{"compound": "Zn2CdMgS4", "space_group": "No. 121", "system": "chlorine dopant on a sulfur site (ClS), 1 in 20", "method": "HSE", "substitution energy [eV]": 1.63}
{"compound": "LaRhNP", "space_group": "P4/nmm", "method": "PET-MAD-S 1.6 (machine-learned potential)", "bulk modulus [GPa]": 146}